DFT results

According to GGA-PBEsol, CaZn₄Se₄Te (Imm2) (shear strain of +3% between the [100] and [010] directions) has a wavenumber of the lowest-lying optical phonon at the Brillouin zone centre (negative if imaginary) of 21.85 1/cm.

At the PBEsol+U level, MgBe2ZnSe2S2 (P2) shows an electron effective mass of 0.49 m₀.

At the GGA-PBEsol level, PbHgSSe (P3m1) shows a bulk elastic modulus of 49 GPa.

At the LDA (VWN) level, Ga2PSb (I-42d) shows a computed electronic band gap of 0.53 eV.